First-principles data

[BEEF-vdW] Pd3In2As (100) (Cmc21, no. 36), 11.6 Å thick film (remark: doubtful: the cells may differ in a second way, such as a distortion that only some of them made, so their differences needn't come from the stated change): density of states within about 0.2 eV of the Fermi level = 0.551 states/eV per atom
[PET-OMat-S (machine-learned potential)] NaSr2RuO6 (P21/c, no. 14), neutral strontium-on-sodium antisite defect, 40 atoms per supercell, pure elements as reference: formation energy = -2.72 eV